First-principles data

Pd4Te3S5 (space group R3, rhombohedral) was studied in MACE-MPA-0 (machine-learned potential) (remark: doubtful: the cell and its end members may not have kept one structure), where its energy of mixing ΔE_mix (reference states: PdTe2 and PdS2, both in space group Pa-3) equals 35.33 meV per atom.

Within PBE, Pd4Te5S3 (space group R3, rhombohedral) (remark: doubtful: the cell and its end members may not have kept one structure) is found to have an energy of mixing ΔE_mix (reference states: PdTe2 and PdS2, both in space group Pa-3) of 46.01 meV per atom.

Pd4TeS7 (space group R3) was studied in PET-OMat-S (machine-learned potential) (remark: doubtful: the cell and its end members may not have kept one structure), where its energy of mixing ΔE_mix (reference states: PdTe2 and PdS2, both in space group Pa-3) equals 27.63 meV per atom.